First-principles data

rev-vdW-DF2//r2SCAN+rVV10 predicts that (ethylcyclopentadienyl)(pyrrolyl)ruthenium adsorbed on clean TiN(100) surface (1.16 nm² cell) (remark: not checked against measurements; a lower, reacted state exists) has an adsorption energy for molecular (undissociated) adsorption, negative if favourable of -1.42 eV.

r2SCAN+rVV10 predicts that tricarbonyl(cycloheptatriene)molybdenum adsorbed on a full inhibitor layer of butanal (bound by butanal → C4H7O* + ½ H2; 4.0 per nm²) on pristine W(110) (1.48 nm² cell) (remark: not checked against measurements) has an adsorption energy for molecular (undissociated) adsorption, negative if favourable of -0.57 eV.

rev-vdW-DF2//r2SCAN+rVV10 gives HfCl4 adsorbed on a full inhibitor layer of (dimethylamino)dimethyl(octyl)silane (bound by SiMe2(nOct)(NMe2) + H* → SiC10H23* + C2H7N; 2.8 per nm²), less one molecule per cell, on amorphous SiO2 with 4.1 OH per nm² (1.45 nm² cell) (remark: not checked against measurements; one patch of a glass that a learned potential made; the reference layer relaxed to a lower form; the slab has a lower form) an adsorption energy for molecular (undissociated) adsorption, negative if favourable of -0.73 eV.

rev-vdW-DF2//r2SCAN+rVV10 gives bis(ethylcyclopentadienyl)ruthenium adsorbed on a full inhibitor layer of aniline (bound by aniline → C6H6N* + ½ H2; 3.3 per nm²), less one molecule per cell, on bare Ru(10-10) (0.92 nm² cell) (remark: not checked against measurements; crowded by its periodic images; its electronic state is in doubt; r2SCAN+rVV10's magnetism here may be an artefact) an adsorption energy for molecular (undissociated) adsorption, negative if favourable of -1.11 eV.

optB88-vdW//r2SCAN+rVV10 gives bis(ethylcyclopentadienyl)ruthenium adsorbed on a full inhibitor layer of 1,2-ethanedithiol (bound by ethanedithiol → C2H5S2* + ½ H2; 6.1 per nm²) on bare Cu(111) (1.48 nm² cell) (remark: not checked against measurements) an adsorption energy for molecular (undissociated) adsorption, negative if favourable of -0.88 eV.

r2SCAN+rVV10 gives bis(ethylcyclopentadienyl)ruthenium adsorbed on aminated monoclinic HfO2(001) with 3.8 × 10¹⁴ cm⁻² bridging NH2 and 3.8 × 10¹⁴ cm⁻² bridging OH (1.06 nm² cell) (remark: not checked against measurements; crowded by its periodic images; the slab has a lower form) an adsorption energy for molecular (undissociated) adsorption, negative if favourable of -0.99 eV.

HSE06-D3(BJ)//r2SCAN+rVV10 gives H2 adsorbed on amorphous Si3N4 with 4.3 NH2 and 4.3 NH per nm², carrying the product of N-H* + CoCp2 → N-Co(C5H5)* + CpH (1.16 nm² cell) (remark: not checked against measurements; a bond of the adsorbed molecule is much longer than in the gas; includes a rearrangement of the surface; one patch of a glass that a learned potential made; the precursor's own reaction is doubtful; the reference surface relaxed to a lower form; the slab has a lower form) an adsorption energy for molecular (undissociated) adsorption, negative if favourable of -0.32 eV.

r2SCAN+rVV10 predicts that (cyclopentadienyl)tris(dimethylamido)hafnium adsorbed on (0001)-oriented hexagonal La2O3 with a hydroxyl-terminated surface carrying 10.0 OH sites per nm² (1.20 nm² cell) (remark: not checked against measurements; includes a rearrangement of the surface; the slab has a lower form; the surface has many forms, and lower ones may exist) has an adsorption energy for molecular (undissociated) adsorption, negative if favourable of -1.39 eV.

r2SCAN+rVV10 gives tricarbonyl(trimethylenemethane)ruthenium adsorbed on Co(0001) surface with a full monolayer of hydrogen adsorbed at fcc sites (0.84 nm² cell) (remark: not checked against measurements) an adsorption energy for molecular (undissociated) adsorption, negative if favourable of -0.51 eV.